First-principles data

Calculations on the P_Si-H_i associate in zircon (ZrSiO4) (charge 0, atom: P with 1 H at 1.39 Å and 4 O at 1.61 to 1.67 Å, part of the defect) with r2SCAN ΔSCF (remark: such values missed their lab check, which had only other elements) yield a P 2p binding energy minus that of phosphorus substituting for silicon in charge state +1 of -1.38 eV, an initial-state P 2p binding-energy shift with respect to the P_Si defect with charge +1 of -0.99 eV and a P 2p XPS shift due to final-state effects (referenced to phosphorus substituting for silicon in the +1 charge state) of -0.39 eV. With transition-state theory on PBEsol with r2SCAN+rVV10's prefactor, we obtain for an individual In atom on the (100) surface of Ta (remark: the same calculation in r2SCAN+rVV10 missed its lab check on barriers) a hop frequency per pathway in the easiest direction at 25 °C of 0.0024 s⁻¹, a hop frequency per pathway in the easiest direction at 100 °C of 2.6 s⁻¹, a hop frequency per pathway in the easiest direction at 250 °C of 7700 s⁻¹ and a hop frequency per pathway in the easiest direction at 400 °C of 640000 s⁻¹. With DD-PBE0 on HSE06 geometries, we obtain for the Sc_Al-Va_N associate in AlN (aluminium nitride) (charge 0, spin 1/2, about Cs symmetry, nucleus: Sc with 4 N at 2.08 to 2.88 Å, part of the defect and with the most spin) a N↑ − N↓ in the atom's Voronoi cell of 0.361 electrons. Calculations on hexafluorobutadiene adsorbed on Si0.5Ge0.5(100), with OH on each dimer's Si and H on its Ge, on alternate sides of the row (associative (non-dissociative) adsorption at 0.82 nm⁻²) with r2SCAN+rVV10 (remark: one random arrangement of the alloy; at best metastable, as a reacted form is lower in r2SCAN+rVV10) yield a shortest H···F hydrogen-bond distance (surface O-H donor) of 2.09 Å and a maximum adsorption-induced C–F bond length change of 0.012 Å. Calculations on the Ti_Si-H_i associate in beta-trisilicon tetranitride (net magnetization 0 μB (q = -1), 1 μB (q = -2)) with DD-r2SCAN yield a (-/2-) defect level above the top of the valence band of 4.98 eV and a (-/2-) defect level below the bottom of the conduction band of 1.97 eV. Calculations on CaO (space group Fm-3m) (in tension along [111], other stresses relaxed) with r2SCAN meta-GGA yield a Ca-O bond length (most elongated bond of this type) under a tensile strain of 0% of 2.396 Å, a Ca-O bond length (most elongated bond of this type) under a tensile strain of 1% of 2.400 Å, a Ca-O bond length (most elongated bond of this type) under a tensile strain of 2.5% of 2.408 Å, a Ca-O bond length (most elongated bond of this type) under a tensile strain of 5% of 2.422 Å, a Ca-O bond length (most elongated bond of this type) under a tensile strain of 7.5% of 2.437 Å and a Ca-O bond length (most elongated bond of this type) under a tensile strain of 10% of 2.454 Å. Calculations on NH2(ads) on CH2CHCH2-precovered Ru(0001) with a CH2CHCH2 areal density of 2.9 × 10^14 cm⁻² (simulation cell of 1.02 nm² in the surface plane) with rev-vdW-DF2 yield an adsorbate net charge from Bader charge analysis of -0.38 e, a ΔWF on adsorption of -0.19 eV and a highest-frequency harmonic mode of the adsorbate of 3403 1/cm. With TASK, we obtain for N_O near the a-HfO2/a-InGa3Zn2O8 interface (site with 2 Hf and 1 In neighbors in amorphous InGa3Zn2O8, 0.1 Å away from interface 1) (remark: one site in one model; one charge is only metastable; the glass itself may hold the carrier; includes a wider rearrangement of the stack; not converged with the cell's size; its depth differs with its charge; the same calculation in HSE06 missed its lab check) a +2/+1 trap level above the valence band edge of amorphous InGa3Zn2O8 of 2.73 eV.